Computed values

Formula	Space group	System	Theory	Remark	E<sub>em</sub>^vert (h⁺ capture, initial q = +2) [eV]	E<sub>abs</sub> for hole photoemission to the valence band from q = +3 (vertical) [eV]
monoclinic HfO2	P21/c	interstitial C, net spin 1 μB at charge +3 and 0 μB at charge +2, in a metastable form at charge +2	HISS	one charge is never the lowest (negative U); the host also self-traps holes; such values missed their lab check	0.96	5.01